First-principles data

When InGaPSb (P3m1) is calculated with PBEsol, the lowest optical-branch frequency at the BZ center (negative for an imaginary mode) is 35.19 cm-1.
We ran GFN1-xTB (tight binding) on Al4PAs2Sb (I-42m) and found that its lowest optical-branch frequency at the BZ center (negative for an imaginary mode) is 43.52 cm-1.
We ran PET-MAD-S 1.6+D3(BJ) (machine-learned potential) on ZrSiC2 (P63mc) and found that its lowest optical-branch frequency at the BZ center (negative for an imaginary mode) is 81.74 cm-1.
We ran MACE-MPA-0 (machine-learned potential) on Pt2CuAl2 (P3m1) and found that its lowest optical-branch frequency at the BZ center (negative for an imaginary mode) is 94.29 cm-1.
We ran PBE+D3(BJ) on LiBiBr4 (R-3m) and found that its lowest optical-branch frequency at the BZ center (negative for an imaginary mode) is 18.74 cm-1.
When ordered In0.5Al0.5Sb (P-4m2) (ε_[001] = +1.6%, uniaxial) is calculated with PBE+D4, the lowest optical-branch frequency at the BZ center (negative for an imaginary mode) is 44.69 cm-1.
We ran PBEsol on Ca3PSb (Pmm2) (-2.25% (010) biaxial strain, out-of-plane dimension fixed) and found that its lowest optical-branch frequency at the BZ center (negative for an imaginary mode) is 57.35 cm-1.
We ran Tersoff (force field) on 2H-Si0.5Ge0.5 (ε_[0001] = -2.4%, uniaxial) and found that its lowest optical-branch frequency at the BZ center (negative for an imaginary mode) is 120.6 cm-1.